First-principles data

MgAu7Al2 (I4/mmm) by r2SCAN → DOS within ~0.2 eV of E<sub>F</sub> 0.275 states/eV per atom
Sc<sub>8</sub>As<sub>4</sub>S<sub>3</sub> (#12) by LDA (remark: doubtful: it includes the strain energy of another functional's geometry) → formation enthalpy -1.61 eV/atom
VSnS<sub>3</sub>Te (#156), neutral sulfur interstitial, 24-site supercell by r2SCAN+D3(BJ) → DOS within ~0.4 eV of E<sub>F</sub> 0.303 states/eV per atom, electron spin polarization in an energy window around E<sub>F</sub> 47.82 %, cell spin magnetic moment 7.634 Bohr magnetons, highest spin magnetic moment among all atomic sites 1.925 Bohr magnetons
Ba6Ni5O15 (R32), Co substituting for Ni (site 3 of 3), 1 in 5 by HSE06 (remark: doubtful) → calculated widest band gap in the vicinity of the Fermi level 1.625 eV
PtBi<sub>2</sub>Se (#166), neutral vacancy on the selenium sublattice, 28-site supercell by AM05 → DOS within ~0.4 eV of E<sub>F</sub> 0.499 states/eV per atom
Hf<sub>2</sub>BiSb<sub>5</sub> (#8) by r2SCAN → V/N 25.4 A^3/atom
SnZnS<sub>2</sub> (#8) by r2SCAN+D3(BJ) → electron band mass 0.31 m0
Ni<sub>2</sub>AuIn (#123) by LDA (remark: doubtful: the average over energy may be far from the value at the Fermi level itself, and can even change the other way) → DOS within ~0.4 eV of E<sub>F</sub> 0.612 states/eV per atom